Formula	Case	Method	Remark	Dissociation energy at 0 K [eV]
the gas-phase dissociation Ru(allyl)2(cod) → Ru(allyl)2 + cod	cod: 1,5-cyclooctadiene	PBE0-D3(BJ)//ωB97X-D3(BJ)	not checked against measurements; a ground state's spin is unsure	2.35
the gas-phase dissociation NS → N + S	-	ωB97M-V//ωB97X-D3(BJ)	not checked against measurements	4.89
gas-phase dissociation ZnEt(OtBu) → ZnEt + OtBu	-	PBE0-D3(BJ)//ωB97X-D3(BJ)	not checked against measurements	3.59
gas-phase dissociation SnH2Et2 → SnH2Et + C2H5	-	B2GP-PLYP-D3(BJ)//ωB97X-D3(BJ)	not checked against measurements	2.71
the gas-phase dissociation Ge(SH) → Ge + SH	-	PBE0-D3(BJ)//ωB97X-D3(BJ)	not checked against measurements; an atom's spin-orbit lowering may be too small	3.38
gas-phase dissociation AlH(OiPr) → AlH + OiPr	-	r²SCAN-D4//ωB97X-D3(BJ)	not checked against measurements	3.64
CrF + O channel of gas-phase CrOF dissociation	-	r²SCAN-D4//ωB97X-D3(BJ)	not checked against measurements	5.38
gas-phase dissociation AsMe2(NCO) → AsMe2 + NCO	-	PBE0-D3(BJ)//ωB97X-D3(BJ)	not checked against measurements	3.48